Calculated properties

* Sc2TeSe (space group R3m), I substituting for Te, 25% I: PBEsol near-Fermi-level density of states (DOS, window half-width ≈ 0.4 eV) 0.594 states/eV per atom
* trigonal AgAu3Bi2In2Sn2 (space group No. 156): PET-MAD-S 1.6 (machine-learned potential) volume per atom 28.1 Å3/atom
* trigonal AgAu2SrZn2 (space group No. 164), (10-10) surface, thickness t = 15.4 Å: r²SCAN+SOC E_vac − E_F 4.14 eV
* cubic CoHfMoTi (space group No. 216), (110) surface, thickness t = 4.4 Å: HSEsol calculated bandgap energy 0.00 eV
* trigonal ordered Si0.5Ge0.5 (space group No. 156), Sb_Ge (site 1 of 3), sublattice concentration 1/12: PBEsol calculated widest DOS gap near the Fermi level E_F 0.342 eV, calculated ε(lowest unoccupied) − ε(highest occupied) 0.000 eV; vs experiment: Si0.5Ge0.5 (alloy, amorphous): optical gap = 1.45 eV (film, hydrogenated a-Si,Ge:H, about 50 at.% Ge, glow discharge, Tauc plot)
* tetragonal ordered Mg0.8Zn0.2Cu (space group No. 123), (110) surface, thickness t = 4.4 Å: HSEsol (remark: doubtful: it includes the strain energy of another functional's geometry) surface energy 1.04 J/m^2
* tetragonal Ti4Zn (space group No. 139), neutral Ti_Zn, simulation box of 25 atoms: AM05 near-Fermi-level density of states (DOS, window half-width ≈ 0.4 eV) 1.383 states/eV per atom
* Hf2Nb3TiC6 (space group C2/m), (100) surface, 14.3 Å film: PET-OMat-S (machine-learned potential) surface energy 3.10 J/m^2
* trigonal Ge9Pd25 (space group No. 147), Sb_Ge (8-fold site), sublattice concentration 1/9: r²SCAN+SOC near-Fermi-level density of states (DOS, window half-width ≈ 0.4 eV) 0.400 states/eV per atom
* monoclinic Te4Tl4Zr (space group No. 12): r2SCAN length of lattice vector a 15.02 angstrom, unit-cell edge length b 4.355 angstrom, c 11.26 angstrom
* hexagonal Ag2Rb2SeTe (space group No. 187), Cu_Ag (next to 3 Te), sublattice concentration 1/8: PBEsol substitution energy E_sub 0.09 eV
* orthorhombic In3Pt5 (space group No. 55): LDA (remark: doubtful: it includes the strain energy of another functional's geometry) formation energy -0.42 eV atom⁻¹
* tetragonal AuRu2Ti3 (space group No. 123): PET-OMat-S (machine-learned potential) bulk modulus B 173 GPa
* orthorhombic B3GaP4 (space group No. 38): PET-MAD-S 1.6 (machine-learned potential) volume per atom 14.4 Å3/atom
* tetragonal FePtSb2Zr2 (space group No. 122): LDA calculated bandgap energy 1.07 eV
* rhombohedral AlAs2Ga4P3 (space group No. 160), In_Ga (site 1 of 4), sublattice concentration 1/16: HSE06 calculated widest DOS gap near the Fermi level E_F 1.926 eV, calculated ε(lowest unoccupied) − ε(highest occupied) 1.926 eV
* Sr2Zn3Ga5 (space group P-4m2), neutral Zn vacancy (4-fold site), 30-atom cell: r2SCAN near-Fermi-level density of states (DOS, window half-width ≈ 0.4 eV) 0.325 states/eV per atom
* Al4CuRu, slab cut parallel to the (100) plane, ≈12 Å thick, Al → In substitution at the outermost Al sites: PBEsol E_vac − E_F 4.10 eV
* orthorhombic BPd2 (space group No. 58), (110) surface, thickness t = 6.9 Å: MGGAC E_vac − E_F 4.37 eV
* YScCu2O4 (space group P-3m1): MACE-MPA-0+D3(BJ) (machine-learned potential) C44 11.55 GPa, Voigt-Reuss-Hill Poisson ratio ν_VRH 0.381, v_L (polycrystal) 5.935 km/s, polycrystalline shear wave velocity 2.606 km/s, Debye temperature Θ_D from the average sound velocity 362.3 K
* Sr2ZnNAs (space group P21/m): N12-SX calculated min. direct gap 1.538 eV
* TiNbV (space group P4/nmm), (110) surface, 4.5 Å film: r2SCAN average nearest-neighbour interatomic distance 2.455 angstrom, distance between the top and bottom atomic planes of the slab 2.213 angstrom, minimum distance between any two atoms 2.212 angstrom
* monoclinic Fe2Pd8Sb (space group No. 12), (110) surface, thickness t = 7.6 Å: r2SCAN magnetization M 0.74 μ_B/atom
* YGeS (space group I4/mmm), (100) surface, 3.7 Å film: HSE06 near-Fermi-level density of states (DOS, window half-width ≈ 0.2 eV) 0.457 states/eV per atom
* monoclinic Hf3S6Se2Ti (space group No. 8), two-dimensional (2D) nanosheet, layer number N = 1: rev-vdW-DF2 EA 5.62 eV
* monoclinic Ni2Pd3 (space group No. 15), (110) surface, thickness t = 8.2 Å: HSE06 magnetization M 0.58 μ_B/atom
* RhP3 (space group Im-3), neutral Ar interstitial, 32-atom cell: r2SCAN maximum displacement of a host atom from its unrelaxed position 0.019 angstrom
* La6CuSe5 (space group C2/m): PBEsol near-Fermi-level density of states (DOS, window half-width ≈ 0.4 eV) 0.634 states/eV per atom, arithmetic mean of the Voigt and Reuss shear moduli 32.48 GPa, E_Hill 84.83 GPa, Voigt-Reuss-Hill Poisson ratio ν_VRH 0.306, v_L (polycrystal) 4.205 km/s, polycrystalline shear wave velocity 2.223 km/s
* tetragonal PdSrTe (space group No. 109), (110) surface, thickness t = 14.1 Å: SCAN+rVV10 calculated bandgap energy 0.60 eV
* SrAuCuSi2 (space group I-4m2): PET-OMAD-S (machine-learned potential) softest optical mode frequency at q = 0 (negative if unstable) 69.84 cm-1
* hexagonal In3La3Rh2 (space group No. 189), (10-10) surface, thickness t = 19.8 Å: HSE06 (remark: doubtful: it includes the strain energy of another functional's geometry) surface energy 0.96 J/m^2
* orthorhombic CNb2Ti (space group No. 31): PET-MAD-S 1.6 (machine-learned potential) arithmetic mean of the Voigt and Reuss shear moduli 74.34 GPa, E_Hill 193.4 GPa, largest normal-mode wavenumber at the simulation cell's Brillouin-zone center 689.7 cm-1, ΔE_mix vs. Pmmn Nb3C and Pmmn Ti3C 1.219 meV/atom, Voigt-Reuss-Hill Poisson ratio ν_VRH 0.301, v_L (polycrystal) 6.148 km/s